{"formula": "MgAlSi2Te6", "sg": "P312", "xc": "r2SCAN", "formation energy from the elements [eV/atom]": -0.4}
{"formula": "InNb3O6", "sg": "No. 189", "xc": "r2SCAN+rVV10", "volume [Å^3/atom]": 15}